Calculated properties

formula & symmetry & method & result & expt. \\
\hline
hexagonal Sr3AlN3 & P6_3/m, #176 & r²SCAN & density 4.10 g/cm³; energy above the convex hull of competing phases 49 meV per atom; crystal binding energy relative to isolated atoms 4.31 eV per atom & - \\
rhombohedral TiTaC2 & R-3m, #166 & r²SCAN & density 9.86 g/cm³; energy above the convex hull of competing phases 10 meV per atom; crystal binding energy relative to isolated atoms 7.86 eV per atom; density of states at the Fermi level 0.28 per eV per atom & - \\
tetragonal InAlSb2 & I-42d, #122 & r2SCAN+rVV10 & density 5.05 g/cm³; energy above the convex hull of competing phases -2 meV per atom; crystal binding energy relative to isolated atoms 3.22 eV per atom & - \\
trigonal Mg2VO3 & P-3m1, #164 & r2SCAN+U & density 4.28 g/cm³; energy above the convex hull of competing phases -1 meV per atom & - \\
orthorhombic KCaCl3 & - & r2SCAN+rVV10 & density 2.21 g/cm³; energy above the convex hull of competing phases -6 meV per atom; crystal binding energy relative to isolated atoms 4.04 eV per atom & density 2.16 g/cm³ (chlorocalcite (orthorhombic)) \\
beta-GaO(OH) & Pmn21 & r2SCAN+rVV10 & density 5.47 g/cm³; energy above the convex hull of competing phases 10 meV per atom; crystal binding energy relative to isolated atoms 4.54 eV per atom & GaO(OH) (phase not stated): density 5.23 g/cm³ (orthorhombic) \\
hexagonal antiperovskite Ba3SbN & - & r2SCAN+rVV10 & density 5.59 g/cm³; energy above the convex hull of competing phases -138 meV per atom; crystal binding energy relative to isolated atoms 3.99 eV per atom & - \\
tetragonal MgHgSn2P4 & I-4, #82 & r2SCAN+rVV10 & density 4.88 g/cm³; energy above the convex hull of competing phases 43 meV per atom; crystal binding energy relative to isolated atoms 3.16 eV per atom & - \\
monoclinic C2H6TeI2 & C2/c, #15 & r²SCAN & density 3.14 g/cm³; energy above the convex hull of competing phases 52 meV per atom; crystal binding energy relative to isolated atoms 3.25 eV per atom & - \\
SnV6O12 & I4/m & r2SCAN+U & density 4.76 g/cm³; energy above the convex hull of competing phases 90 meV per atom & - \\
PbZrO4 & Cmmm & r²SCAN & density 7.45 g/cm³; energy above the convex hull of competing phases 38 meV per atom; crystal binding energy relative to isolated atoms 5.63 eV per atom & - \\
monoclinic HfZr2Sn4Sb2 & C2, #5 & r²SCAN & density 8.80 g/cm³; energy above the convex hull of competing phases 37 meV per atom; crystal binding energy relative to isolated atoms 4.40 eV per atom; density of states at the Fermi level 0.33 per eV per atom & - \\
NaCl-type CaTe & - & r²SCAN & density 4.29 g/cm³; energy above the convex hull of competing phases -1006 meV per atom; crystal binding energy relative to isolated atoms 4.10 eV per atom & density 4.33 g/cm³ (B1), cohesive energy 662 kJ/mol (heats of formation) \\
monoclinic Ga4V2O9 & C2/m, #12 & r2SCAN+U & density 5.40 g/cm³; energy above the convex hull of competing phases 5 meV per atom & - \\
orthorhombic KMgCl3 & Pnma, #62 & r²SCAN & density 2.34 g/cm³; energy above the convex hull of competing phases 9 meV per atom; crystal binding energy relative to isolated atoms 3.50 eV per atom & density 2.34 g/cm³ (orthorhombic perovskite, single crystal, direct density measurement) \\
rhombohedral CeB2C & R-3m, #166 & r²SCAN & density 6.06 g/cm³; energy above the convex hull of competing phases -29 meV per atom; crystal binding energy relative to isolated atoms 6.59 eV per atom; density of states at the Fermi level 0.54 per eV per atom & - \\